First-principles data

HfNiGe2 (space group Pmn21) / PET-OMat-S (machine-learned potential) / V/N 16.3 Å³ per atom
beta-CeIr₂Si₂, neutral missing silicon atom (4-fold site), supercell size: 30 atoms / LDA (remark: doubtful) / net μ_spin per cell 0.001 Bohr magnetons
(110)-oriented orthorhombic ordered Ge₀.₅Si₀.₅O₂ surface (space group C222₁), 15.2 Å thick / PBE / calculated bandgap 3.93 eV
K2CaC2O6 (space group R-3m), Sr substituting for K, 1 in 8 / TPSS (remark: doubtful: it includes the strain energy of another functional's geometry) / substitutional energy 1.11 eV